IrNi2Ge2Si [P4mm] by r2SCAN+rVV10 → DOS within ~0.4 eV of EF 0.507 states/eV per atom
Ca3AuSn3Ge2 [P31m], Sc_Ca defect, on 1 of 9 sublattice sites by HISS → DOS within ~0.4 eV of EF 0.308 states/eV per atom
W2MoVTe8 [P3m1] by DFT-PBEsol (remark: doubtful: the moment doesn't fit the electron count, so bands are partly filled on this k-mesh) → largest atomic spin magnetic moment 1.201 Bohr magnetons
4Ha-tantalum diselenide, Cd_Ta defect (site 3 of 3), on 1 of 12 sublattice sites by SevenNet-l3i5 (machine-learned potential) (remark: doubtful: it includes the strain energy of another functional's geometry) → energy of substitution 2.10 eV
LaSbO4 (lanthanum orthoantimonate) [C2/c], (001) slab, 8.2 Å thick film by HISS → calculated electronic band gap 4.65 eV
Bi2CuO4 (copper bismuthate) [I4/mmm], (100) slab, 7.8 Å thick film by DFT-HSE06 → DOS within ~0.2 eV of EF 0.259 states/eV per atom
Sc2Cu3Al [P63/mmc], neutral Al vacancy, 36-atom cell by DFT-HSE06 (remark: doubtful: the average over energy may be far from the value at the Fermi level itself, and can even change the other way) → DOS within ~0.4 eV of EF 0.516 states/eV per atom
CoPtNi3 [I4mm] by DFT-r2SCAN → net spin moment 0.87 μB/atom
CoAl3 [P4_2/mnm], (100) slab, 12.4 Å thick film by DFT-r2SCAN → mean nearest-neighbour distance 2.348 Å, z_max − z_min of the slab's atomic positions 10.90 Å, separation of the closest pair of atoms 2.299 Å
CuI3 [P-1] by r2SCAN+D3(BJ)-ATM → DOS within ~0.4 eV of EF 0.535 states/eV per atom
Ba6SeS4 [C2/m] by SOGGA11 → ΔH_mix relative to Ba6S5 (C2/m) and Ba6Se5 (C2/m) 2.924 meV/atom
ordered Mg0.5Cd0.5S [Pna2_1], (100) slab, 10.6 Å thick film by DFT-r2SCAN → surface energy per unit area 0.53 J/m²
NaAg2BiBr6 [R3], Pt_Na defect, on 1 of 4 sublattice sites by DFT-r2SCAN → energy of substitution 5.14 eV
Mg2Zn3S3Te2 [R3m], (11-20) surface, 8.2 Å film by DFT-HSE06 → calculated electronic band gap 3.03 eV
La2NiGa10 [I4/mmm] by DFT (LDA) → DOS within ~0.4 eV of EF 0.245 states/eV per atom
TaSn2S4Se2, Cl_S defect (next to 3 Sn) in a sheet, on 1 of 12 sublattice sites by WC (remark: doubtful: it includes the strain energy of another functional's geometry) → energy of substitution -0.69 eV